When CdF2 (Fm-3m) is measured, the formation enthalpy is -164.9 kcal/mol, or -2.384 eV/atom (298 K). fluorite CdF<sub>2</sub> (No. 225) was studied in r2SCAN meta-GGA, where its enthalpy of formation equals -2.5 eV per atom.
Within r2SCAN+U, Fe2GaVO6 (Pna21) is found to have an enthalpy of formation of -2.0 eV per atom.
BaVSe<sub>4</sub> (No. 1) was studied in r2SCAN meta-GGA, where its enthalpy of formation equals -1.2 eV per atom.
Within r2SCAN+U, La<sub>2</sub>NiInO<sub>6</sub> (No. 2) is found to have an enthalpy of formation of -2.6 eV per atom.
Within r2SCAN meta-GGA, Ag<sub>3</sub>Al (No. 51) (NSP calculation) is found to have an enthalpy of formation of 0.0 eV per atom.
Within r2SCAN+rVV10, La2Co2S5 (Pbam) is found to have an enthalpy of formation of -1.6 eV per atom.
Within r2SCAN meta-GGA, La<sub>4</sub>RuPt<sub>3</sub> (No. 25) is found to have an enthalpy of formation of -1.0 eV per atom.
Hf4Fe7Co (P-3m1) was studied in r2SCAN meta-GGA, where its enthalpy of formation equals -0.3 eV per atom.
SrZnS2 (Cmc21) was studied in r2SCAN meta-GGA, where its enthalpy of formation equals -1.7 eV per atom.
Within r2SCAN+rVV10, AuCAs (No. 186) is found to have an enthalpy of formation of 0.5 eV per atom.
ScS<sub>2</sub> (No. 137) was studied in r2SCAN+rVV10, where its enthalpy of formation equals -1.6 eV per atom.
Ti<sub>4</sub>MoNi<sub>3</sub> (No. 65) was studied in r2SCAN meta-GGA, where its enthalpy of formation equals -0.3 eV per atom.